Relaxed structures from a DFT study of SiMe3(NMe2) adsorbed on GaN(0001), with three F for every four top Ga atoms

They can include metastable forms and reference structures, such as a clean host or a free molecule. Learned potentials proposed many of the starting structures, and made any amorphous part.

A slab (C5F9Ga48H24N49Si), relaxed in r2SCAN+rVV10 with the first 57 atoms held:
136
Lattice="11.0056 0 0 -5.5028 9.5311 0 0 0 32" pbc="T T F"
H 1.827 0.012 5
H -0.903 1.589 5
H 1.827 3.165 5
H 7.33 3.189 5
H 4.599 4.766 5
H 7.33 6.342 5
H 1.827 6.366 5
H -0.903 7.943 5
H 1.827 9.519 5
N 7.339 0.003 6.02
N 4.586 1.589 5.953
N 10.085 1.589 6.02
N 1.836 3.18 6.02
N 7.339 3.174 6.02
N -0.917 4.766 5.953
N 4.582 4.766 6.02
N -3.667 6.357 6.02
N 1.836 6.351 6.02
N -0.921 7.943 6.02
N 4.586 7.943 5.953
N -3.667 9.528 6.02
Ga 3.708 0.068 6.603
Ga 0.917 1.589 6.64
Ga 6.341 1.589 6.603
Ga 3.708 3.109 6.603
Ga -1.795 3.245 6.603
Ga 0.839 4.766 6.603
Ga 6.42 4.766 6.64
Ga -1.795 6.286 6.603
Ga 3.708 6.422 6.603
Ga 0.917 7.943 6.64
Ga 6.341 7.943 6.603
Ga 3.708 9.463 6.603
N 3.668 0 8.559
N 9.171 0 8.559
N 0.917 1.589 8.559
N 6.42 1.589 8.559
N -1.834 3.177 8.559
N 3.668 3.177 8.559
N 0.917 4.766 8.559
N 6.42 4.766 8.559
N -1.834 6.354 8.559
N 3.668 6.354 8.559
N -4.586 7.943 8.559
N 0.917 7.943 8.559
Ga 1.834 0 9.197
Ga 7.337 0 9.197
Ga -0.917 1.589 9.197
Ga 4.586 1.589 9.197
Ga 1.834 3.177 9.197
Ga 7.337 3.177 9.197
Ga -0.917 4.766 9.197
Ga 4.586 4.766 9.197
Ga -3.668 6.354 9.197
Ga 1.834 6.354 9.197
Ga -0.917 7.943 9.197
Ga 4.586 7.943 9.197
N 1.835 0.022 11.103
N 4.594 1.601 11.127
N 10.095 1.573 11.147
N 7.341 3.17 11.126
N -0.903 4.759 11.149
N 4.572 4.792 11.146
N 7.342 6.328 11.1
N 4.572 7.939 11.135
N 1.827 3.18 11.151
N 1.834 6.373 11.175
N -0.915 7.937 11.156
N 1.829 9.512 11.178
Ga 3.66 0.018 11.747
Ga -4.573 7.938 11.674
Ga 0.918 1.581 11.803
Ga 6.421 1.593 11.793
Ga 3.676 3.188 11.769
Ga 9.174 3.163 11.787
Ga 0.929 4.782 11.807
Ga 6.415 4.754 11.768
Ga -1.85 6.337 11.771
Ga 3.678 9.521 11.826
Ga 3.663 6.378 11.857
Ga 0.901 7.935 11.867
N -4.51 7.924 13.536
N 3.643 0.049 13.662
N 6.413 1.6 13.736
N 9.181 3.141 13.712
N 3.683 3.206 13.704
N 6.422 4.74 13.681
N -1.877 6.305 13.718
N 0.947 1.569 13.77
N 0.945 4.78 13.785
N 3.696 9.496 13.789
N 3.669 6.419 13.858
N 0.843 7.926 13.9
Ga 4.577 1.602 14.338
Ga 1.859 3.16 14.257
Ga -0.941 4.727 14.32
Ga 7.273 6.354 14.316
Ga -1.088 7.954 14.319
Ga 7.341 0.029 14.366
Ga -0.902 1.562 14.441
Ga 7.354 3.178 14.377
Ga 4.635 4.795 14.375
Ga 4.787 7.967 14.391
Ga -3.683 9.434 14.364
Ga 1.829 6.35 14.552
F 6.004 6.565 15.692
F -2.435 8.071 15.688
F -5.176 9.181 15.661
F 7.436 0.308 16.121
F 4.219 1.439 16.072
F -0.881 2.019 16.149
H 2.705 3.441 16.086
F 7.325 3.525 16.101
F 4.295 4.532 16.107
F -0.821 4.99 16.077
H 0.756 3.311 16.161
H 3.109 8.127 16.465
C 1.748 3.346 16.63
H 0.765 8.277 16.619
N 1.833 6.423 16.652
H 3.965 6.56 16.788
H -0.261 6.806 16.861
C 3.093 7.171 16.997
C 0.682 7.297 17.084
H 1.841 2.416 17.194
Si 1.764 4.865 17.737
H 3.089 7.436 18.056
H 0.741 7.465 18.161
H 4.201 4.818 18.345
H -0.684 4.896 18.283
C 0.259 4.85 18.821
C 3.243 4.818 18.86
H 0.291 3.89 19.348
H 3.164 3.879 19.417
H 0.289 5.631 19.582
H 3.222 5.624 19.596

A slab (C5F9Ga48H24N49Si), relaxed in r2SCAN+rVV10 with the first 57 atoms held:
136
Lattice="11.0056 0 0 -5.5028 9.5311 0 0 0 32" pbc="T T F"
H 1.827 0.012 5
H -0.903 1.589 5
H 1.827 3.165 5
H 7.33 3.189 5
H 4.599 4.766 5
H 7.33 6.342 5
H 1.827 6.366 5
H -0.903 7.943 5
H 1.827 9.519 5
N 7.339 0.003 6.02
N 4.586 1.589 5.953
N 10.085 1.589 6.02
N 1.836 3.18 6.02
N 7.339 3.174 6.02
N -0.917 4.766 5.953
N 4.582 4.766 6.02
N -3.667 6.357 6.02
N 1.836 6.351 6.02
N -0.921 7.943 6.02
N 4.586 7.943 5.953
N -3.667 9.528 6.02
Ga 3.708 0.068 6.603
Ga 0.917 1.589 6.64
Ga 6.341 1.589 6.603
Ga 3.708 3.109 6.603
Ga -1.795 3.245 6.603
Ga 0.839 4.766 6.603
Ga 6.42 4.766 6.64
Ga -1.795 6.286 6.603
Ga 3.708 6.422 6.603
Ga 0.917 7.943 6.64
Ga 6.341 7.943 6.603
Ga 3.708 9.463 6.603
N 3.668 0 8.559
N 9.171 0 8.559
N 0.917 1.589 8.559
N 6.42 1.589 8.559
N -1.834 3.177 8.559
N 3.668 3.177 8.559
N 0.917 4.766 8.559
N 6.42 4.766 8.559
N -1.834 6.354 8.559
N 3.668 6.354 8.559
N -4.586 7.943 8.559
N 0.917 7.943 8.559
Ga 1.834 0 9.197
Ga 7.337 0 9.197
Ga -0.917 1.589 9.197
Ga 4.586 1.589 9.197
Ga 1.834 3.177 9.197
Ga 7.337 3.177 9.197
Ga -0.917 4.766 9.197
Ga 4.586 4.766 9.197
Ga -3.668 6.354 9.197
Ga 1.834 6.354 9.197
Ga -0.917 7.943 9.197
Ga 4.586 7.943 9.197
N 1.819 0.007 11.134
N 4.592 1.612 11.101
N 1.817 3.149 11.147
N 7.35 3.187 11.145
N 4.592 4.774 11.127
N 1.841 6.346 11.127
N -3.668 6.369 11.146
N -0.912 7.922 11.104
N 7.335 0.003 11.156
N 10.091 1.57 11.175
N -0.922 4.759 11.151
N 4.583 7.959 11.181
Ga 3.682 0.005 11.672
Ga 6.405 1.607 11.769
Ga -1.822 3.16 11.806
Ga 3.664 3.187 11.764
Ga 0.925 4.755 11.77
Ga 6.421 4.781 11.791
Ga 3.67 6.35 11.795
Ga -1.835 6.359 11.793
Ga 0.908 7.926 11.759
Ga -4.575 7.955 11.828
Ga 9.154 0.007 11.863
Ga 0.91 1.566 11.863
N 3.745 0.015 13.535
N 6.378 1.642 13.712
N 3.67 3.198 13.681
N 0.932 4.739 13.705
N 6.428 4.803 13.714
N 3.661 6.342 13.739
N 0.888 7.897 13.677
N -1.808 3.162 13.781
N -1.809 6.367 13.757
N -4.553 7.982 13.795
N 9.096 0.015 13.898
N 0.915 1.526 13.859
Ga 4.525 1.584 14.315
Ga 7.312 3.216 14.319
Ga -0.893 4.78 14.253
Ga 1.826 6.341 14.347
Ga 1.665 9.527 14.327
Ga 1.882 3.148 14.374
Ga 4.6 4.761 14.378
Ga -3.653 6.38 14.439
Ga 4.591 7.914 14.367
Ga -0.94 8.027 14.352
Ga -3.463 9.515 14.397
Ga 10.08 1.592 14.552
F 3.229 1.359 15.681
F -2.394 8.276 15.663
F 0.348 9.451 15.705
F 7.441 2.951 16.075
F 1.551 3.415 16.107
F 4.58 4.4 16.1
H -0.046 4.494 16.085
F 7.374 5.924 16.148
F 1.481 6.497 16.083
F 4.686 7.634 16.121
H -1.994 4.632 16.155
H -5.146 9.351 16.465
C -1.004 4.597 16.628
H 3.516 9.195 16.62
N 10.082 1.52 16.653
H 1.209 1.39 16.789
H 7.989 1.13 16.868
C 0.338 0.775 16.997
C 8.935 0.642 17.086
H -0.907 5.528 17.189
Si -0.997 3.079 17.737
H 0.335 0.51 18.056
H 8.997 0.472 18.163
H 7.559 3.047 18.275
H 1.438 3.126 18.349
C 8.5 3.094 18.817
C 0.479 3.125 18.862
H 8.53 4.054 19.343
H 0.399 4.063 19.42
H 0.458 2.319 19.598
H 8.529 2.313 19.578

A slab (F9Ga48H9N48), relaxed in r2SCAN+rVV10 with the first 57 atoms held:
114
Lattice="11.0056 0 0 -5.5028 9.5311 0 0 0 28" pbc="T T F"
H 1.827 0.012 5
H -0.903 1.589 5
H 1.827 3.165 5
H 7.33 3.189 5
H 4.599 4.766 5
H 7.33 6.342 5
H 1.827 6.366 5
H -0.903 7.943 5
H 1.827 9.519 5
N 7.339 0.003 6.02
N 4.586 1.589 5.953
N 10.085 1.589 6.02
N 1.836 3.18 6.02
N 7.339 3.174 6.02
N -0.917 4.766 5.953
N 4.582 4.766 6.02
N -3.667 6.357 6.02
N 1.836 6.351 6.02
N -0.921 7.943 6.02
N 4.586 7.943 5.953
N -3.667 9.528 6.02
Ga 3.708 0.068 6.603
Ga 0.917 1.589 6.64
Ga 6.341 1.589 6.603
Ga 3.708 3.109 6.603
Ga -1.795 3.245 6.603
Ga 0.839 4.766 6.603
Ga 6.42 4.766 6.64
Ga -1.795 6.286 6.603
Ga 3.708 6.422 6.603
Ga 0.917 7.943 6.64
Ga 6.341 7.943 6.603
Ga 3.708 9.463 6.603
N 3.668 0 8.559
N 9.171 0 8.559
N 0.917 1.589 8.559
N 6.42 1.589 8.559
N -1.834 3.177 8.559
N 3.668 3.177 8.559
N 0.917 4.766 8.559
N 6.42 4.766 8.559
N -1.834 6.354 8.559
N 3.668 6.354 8.559
N -4.586 7.943 8.559
N 0.917 7.943 8.559
Ga 1.834 0 9.197
Ga 7.337 0 9.197
Ga -0.917 1.589 9.197
Ga 4.586 1.589 9.197
Ga 1.834 3.177 9.197
Ga 7.337 3.177 9.197
Ga -0.917 4.766 9.197
Ga 4.586 4.766 9.197
Ga -3.668 6.354 9.197
Ga 1.834 6.354 9.197
Ga -0.917 7.943 9.197
Ga 4.586 7.943 9.197
N 1.86 3.18 11.109
N -0.922 4.728 11.122
N 4.594 4.781 11.14
N 7.316 6.338 11.119
N 1.813 6.37 11.119
N -0.909 7.928 11.14
N 4.581 7.981 11.122
N -3.643 9.528 11.109
N 7.331 0.001 11.194
N -0.913 1.589 11.156
N 4.578 1.589 11.175
N 7.331 3.176 11.194
Ga 0.95 1.589 11.737
Ga 0.921 4.753 11.727
Ga -1.846 6.319 11.716
Ga 3.657 6.39 11.716
Ga -4.582 7.955 11.727
Ga 3.673 3.206 11.806
Ga 6.409 4.775 11.843
Ga 0.907 7.934 11.843
Ga -1.83 9.503 11.807
Ga 9.177 0.015 11.85
Ga 6.4 1.589 11.86
Ga 9.177 3.162 11.85
N 1.044 1.589 13.62
N 0.936 4.732 13.63
N -1.886 6.23 13.61
N 3.617 6.479 13.61
N -4.567 7.977 13.629
N 3.687 3.275 13.771
N 6.382 4.814 13.838
N 0.879 7.895 13.838
N -1.816 9.434 13.771
N 9.199 0.037 13.852
N 6.353 1.589 13.86
N -1.806 3.141 13.852
Ga -0.839 4.766 14.336
Ga 1.834 6.265 14.313
Ga -3.668 6.444 14.313
Ga 4.664 7.943 14.336
Ga -0.702 1.589 14.426
Ga 4.45 1.589 14.351
Ga 1.826 3.183 14.39
Ga 7.322 3.193 14.438
Ga 4.495 4.964 14.382
Ga -1.008 7.745 14.383
Ga -3.677 9.527 14.389
Ga 1.819 9.517 14.438
F 2.747 5.109 15.644
F -2.756 7.6 15.644
F 0.317 0.157 15.664
F 0.317 3.021 15.664
F -0.313 6.088 15.666
F 5.189 6.622 15.666
F 3.164 1.59 15.75
F 7.332 3.366 16.196
F 1.827 9.346 16.197
